| Formula | System | Functional | Remark | ΔE<sub>rxn</sub> (separated reactants → adsorbed products, surface annealed) [eV] |
|---|---|---|---|---|
| bare Ru(0001) | reaction Ta(NMe2)5 → C10H29N5Ta* + H* (by C-H scission; Ta(NMe2)5 = pentakis(dimethylamido)tantalum), 1.01 nm² cell | optB88-vdW//r²SCAN+rVV10 | not checked against measurements | -2.35 |